DFT results

crystal, symmetry, system, method, remark, substitution energy [eV]
hexagonal-diamond germanium, -, "nitrogen on a lattice site, 1 in every 48 substituted", r2SCAN+rVV10, doubtful, 2.14
tetragonal WV2O6, "P4_2/mnm, tetragonal", "phosphorus-on-oxygen substitution (site 1 of 2), 1 in every 24 substituted", PBEsol, doubtful, 6.25
ilmenite-type ZnSnO3, R-3, "Fe substituting for Zn, 1 in 8", r2SCAN+rVV10, doubtful, 0.80
wurtzite-derived beryllium silicon nitride, -, "sulfur-on-nitrogen substitution (site 2 of 2), 1 in every 32 substituted", LDA, doubtful: it includes the strain energy of another functional's geometry, 5.62